Computed values

When tetragonal Cu₅AuIn₂ [I4/mmm] is calculated with WC, the N(E) within ~0.2 eV of EF is 0.275 states/eV per atom.
When tetragonal Zr₂AuCd [P4mm] is calculated with TM, the N(E) within ~0.2 eV of EF is 0.372 states/eV per atom and the Fermi velocity averaged over the Fermi surface is 4.839 10⁵ m/s.
When SnGeSi [P-3m1] (+3% biaxial strain in the (0001) plane) is calculated with PBEsol, the N(E) within ~0.2 eV of EF is 0.062 states/eV per atom, the elastic strain energy is 18.47 meV atom⁻¹ and the mean in-plane stress (negative in compression) is 3.788 GPa.
When cubic MgAuPdZn [F4̄3m] is calculated with r²SCAN, the N(E) within ~0.2 eV of EF is 0.300 states/eV per atom, the Fermi velocity averaged over the Fermi surface is 11.63 10⁵ m/s, the intraband plasma frequency ωp (isotropic average) is 8.419 eV and the direction-averaged resistivity scaling figure of merit (ρ0λ) is 8.318 10⁻¹⁶ Ω m².
We ran r²SCAN on SrIrRh [Imma] and found that its N(E) within ~0.2 eV of EF is 0.912 states/eV per atom, its intraband plasma frequency ωp (isotropic average) is 3.987 eV and its direction-averaged resistivity scaling figure of merit (ρ0λ) is 13.16 10⁻¹⁶ Ω m².
We ran MGGAC on monoclinic ZrTiSi₂ [P2₁/m] and found that its N(E) within ~0.2 eV of EF is 0.267 states/eV per atom.
We ran LAK on titanium(III) nitride (biaxial ε∥ = -2%, (111) plane) and found that its N(E) within ~0.2 eV of EF is 0.411 states/eV per atom, its Fermi velocity averaged over the Fermi surface is 7.197 10⁵ m/s, its elastic strain energy is 13.81 meV atom⁻¹ and its mean in-plane stress (negative in compression) is -12.22 GPa.
When tetragonal Zr₂WMo [P4mm] is calculated with r²SCAN+SOC, the N(E) within ~0.2 eV of EF is 0.972 states/eV per atom.